Task: estimate the GFN1-xTB (tight binding) result for ordered Sn0.5Si0.125Ge0.375 (space group Pmm2) (+2.25% shear deformation between [001] and [100]).
Answer: lowest optical phonon at the zone centre (negative if imaginary) 14.76 cm⁻¹

Q: What does DFT-PBEsol give for Sc2Cu2GeSn (space group P3m1)?
A: The lowest optical phonon at the zone centre (negative if imaginary) is 111.1 cm⁻¹.

Q: What does DFT-PBEsol give for GaTiSb (space group P4/nmm)?
A: The volume is 18.7 Å³ per atom.

Q: What does r2SCAN+SOC give for Ir6Hf3In2Mg (space group Immm)?
A: The density of states within about 0.4 eV of the Fermi level is 0.246 states/eV per atom.

Task: estimate the DFT-r2SCAN result for Al4GaN2As3 (space group I-4m2).
Answer: formation energy -0.62 eV per atom

Task: estimate the GFN1-xTB (tight binding) result for MnP-type NiSi (space group Pnma) (+2% biaxial strain in the (100) plane, other dimensions held) (remark: doubtful: it relaxed to a cell whose proportions differ from the given one's by over 8%).
Answer: energy relative to the unstrained cell 6.433 meV/atom and mean in-plane stress, positive in tension 3.210 GPa

Task: estimate the rev-vdW-DF2 result for CuCo4Sc5 (space group P4/mmm) (remark: doubtful: it includes the strain energy of another functional's geometry).
Answer: formation energy -0.39 eV per atom

Task: estimate the DFT-PBEsol result for WC2 (space group R-3m).
Answer: lowest optical phonon at the zone centre (negative if imaginary) -214.9 cm⁻¹

Task: estimate the DFT-HSE06 result for Mg4ZnCdS6 (space group C2/m) (at 10 GPa).
Answer: calculated smallest direct gap 2.808 eV

Task: estimate the SevenNet-l3i5 (machine-learned potential) result for PbCdTl2Br6 (space group R3).
Answer: formation energy -0.97 eV per atom

Task: estimate the MACE-MPA-0 (machine-learned potential) result for Ce6Ga2ON (space group Fm-3m).
Answer: shear modulus (Hill average) 31.75 GPa, Young's modulus (Hill average) 82.94 GPa, highest zone-centre vibration of the computed cell 373.0 cm⁻¹, energy of mixing from Ce3GaN and Ce3GaO in the Pm-3m structure -1.796 meV/atom, Poisson's ratio (Hill average) 0.306 and longitudinal speed of sound in a polycrystal 3.928 km/s

Q: What does DFT-HSE06 give for Tl2HSBr (space group P4mm) (keeping the Tl2HSI lattice)?
A: The calculated band gap is 2.28 eV.

Task: estimate the DFT-PBEsol result for In2ZnNi6Sc3 (space group Immm).
Answer: formation energy -0.45 eV per atom

Q: What does HISS give for Al3PtTi2 (space group R-3m)?
A: The lowest optical phonon at the zone centre (negative if imaginary) is 84.57 cm⁻¹.

Q: What does DFT-r2SCAN give for In3Zn3Pt2PdZr3 (space group Imm2) (at 5 GPa)?
A: The lowest optical phonon at the zone centre (negative if imaginary) is 36.64 cm⁻¹.

Task: estimate the DFT-PBEsol result for Ti2GeN (space group R-3m).
Answer: bulk modulus 173 GPa

Task: estimate the PET-OMat-S (machine-learned potential) result for Co2RuW (space group P4/mmm).
Answer: shear modulus (Hill average) 140.8 GPa, Young's modulus (Hill average) 356.8 GPa, elastic constant C11 379.7 GPa, elastic constant C12 227.6 GPa, elastic constant C13 177.2 GPa and elastic constant C33 380.9 GPa

Q: What does DFT-HSE06 give for HfPtAg2 (space group I4/mmm)?
A: The density of states within about 0.2 eV of the Fermi level is 0.294 states/eV per atom and the mean Fermi velocity is 6.206 10⁵ m/s.

Task: estimate the DFT-PBEsol result for In3GaAs2NSb (space group Cm) (remark: doubtful: the cell and its end members may not have kept one structure).
Answer: energy of mixing from In3GaAs3Sb and In3GaN3Sb in the Cm structure 114.8 meV/atom

Q: What does DFT-PBEsol give for Al6As5Sb (space group P-4m2)?
A: The lowest optical phonon at the zone centre (negative if imaginary) is 52.93 cm⁻¹.

Q: What does SevenNet-0 (machine-learned potential) give for Al4InBSb6 (space group P3m1)?
A: The volume is 29.0 Å³ per atom.

Q: What does DFT (LDA) give for BeCuGaSe3 (space group Cm)?
A: The calculated band gap is 0.49 eV.

Q: What does PBEsol+U give for niobium iron antimonide (NbFeSb) (space group F-43m)?
A: The volume is 16.7 Å³ per atom.

Task: estimate the SevenNet-l3i5 (machine-learned potential) result for Tl2Cu2Se3S (space group C2) (at 4 GPa).
Answer: lowest optical phonon at the zone centre (negative if imaginary) 37.45 cm⁻¹

Q: What does DFT-r2SCAN give for CuV (space group P4/mmm) (keeping the VPt lattice) (remark: without LO-TO splitting)?
A: The highest zone-center phonon frequency is 216 cm⁻¹.

Q: What does r2SCAN+rVV10 give for Pd2NiTi (space group P4/mmm)?
A: The volume is 13.5 Å³ per atom.

Q: What does EAM (force field) give for Ti5Al (space group P-6m2) (at 10 GPa)?
A: The lowest optical phonon at the zone centre (negative if imaginary) is 63.90 cm⁻¹.

Q: What does Stillinger-Weber (force field) give for Cd4HgSTe4 (space group R3m)?
A: The shear modulus (Hill average) is 21.05 GPa, the Young's modulus (Hill average) is 54.76 GPa, the elastic constant C11 is 76.08 GPa, the elastic constant C12 is 31.88 GPa, the elastic constant C13 is 29.19 GPa and the elastic constant C33 is 79.77 GPa.

Q: What does DFT-PBEsol give for Zn3PdNi2Sc6 (space group Cmmm)?
A: The volume is 17.0 Å³ per atom.

Q: What does DFT (LDA) give for ordered Na0.5Li1.5Te (space group P-4m2) (remark: without LO-TO splitting)?
A: The highest zone-center phonon frequency is 362 cm⁻¹.

Task: estimate the MACE-MPA-0+D3(BJ) (machine-learned potential) result for Ga4SrSe7 (space group C2/c).
Answer: lowest optical phonon at the zone centre (negative if imaginary) 18.46 cm⁻¹

Q: What does PET-OMat-S (machine-learned potential) give for Au4VNb3 (space group I4/mmm)?
A: The bulk modulus is 154 GPa.